First-principles data

Ru4RhPt3 intermetallic (space group P4mm, no. 99), (110) slab, t_film = 3.8 Å by DFT (LDA) (remark: doubtful: it includes the strain energy of another functional's geometry) → surface energy per unit area 3.18 J/m²
titanium vanadium ruthenium oxide Ti2VRuO6 (space group R3, no. 146), neutral antisite Ti on the Ru sublattice, 40-atom simulation cell by DFT (r2SCAN) → average outward displacement of the defect's nearest neighbors -0.064 Å, displacement d_max of the most displaced host atom 0.077 Å
Mg4Pd5Au4 intermetallic (space group P-1, no. 2), Zn-for-Pd substitution (next to 3 Au, 5 Mg and 4 Pd), 1 out of 10 by DFT (r2SCAN) → lattice parameter a 4.063 Å, unit-cell parameter b 7.495 Å, c lattice constant 7.457 Å, mean dopant–neighbour distance over the 12 closest atoms 2.818 Å, relative change in mean atomic volume 0.099 %
silver zinc gallium selenide AgZnGaSe3 (space group Cm, no. 8), (010) slab, t_film = 6.0 Å by SevenNet-0 (machine-learned potential) → surface energy per unit area 0.24 J/m²
KNO2 (space group P21/c, no. 14), (010) slab, t_film = 4.8 Å by HSEsol → CBM depth below vacuum 1.67 eV
Ta6Nb intermetallic, (100)-oriented slab, around 10 Å thick, {210} surface in the parent cubic setting by r²SCAN+D3(BJ)-ATM → work function 4.12 eV
Ta8Al intermetallic (space group C2/m, no. 12) by DFT-PBEsol (remark: doubtful: the k-mesh, or the interpolation on it, may be too coarse) → lattice parameter a 10.41 Å, unit-cell parameter b 9.527 Å
Mn2CoNi (space group I-4m2), (100) surface, 5.2 Å film by DFT (r2SCAN) → average DOS within approximately ±0.2 eV of the Fermi level 0.552 states/eV per atom, electron spin polarization in an energy window around EF -35.89 %, largest on-site spin moment 4.159 Bohr magnetons